Computed values

compound	symmetry	system	method	result
NOSb	No. 9	+0.5% biaxial strain in the (001) plane	DFT-PBEsol	E_strain 0.076 meV atom⁻¹; average of the two in-plane principal stresses (tension taken as positive) 0.122 GPa
KNa2Au3P2	R-3m	+3% shear strain between [1-100] and [0001]	PET-MAD-S 1.6 (machine-learned potential)	E_strain 1.033 meV atom⁻¹; shear stress τ 0.478 GPa